Calculated properties

formula & theory & remark & result \\
\hline
niobium monoxide (100) [Pm$\bar{3}$m] on neodymium oxychloride (001) [P4/nmm] & r2SCAN+rVV10 with HSE06 band edges & this method failed a lab check: a barrier's change between two metals on one substrate; 4f levels left out & electron injection barrier 0.22 eV; hole injection barrier 5.72 eV \\
1L-phosphorene supported on copper(111) & r2SCAN+rVV10 with HSE06 band edges & this method failed a lab check: a barrier's change between two contacts, against spectra & electron injection barrier 0.443 eV; hole injection barrier 1.074 eV \\
titanium aluminide (101) bonded to zirconia($\bar{1}$11) (baddeleyite structure) & r2SCAN+rVV10 with HSE06 band edges & - & electron injection barrier 1.20 eV \\
indium phosphide (100) covered by titanium trialuminide & r2SCAN with HSE06 band edges & this method failed its lab check & electron injection barrier 0.32 eV; hole injection barrier 1.02 eV \\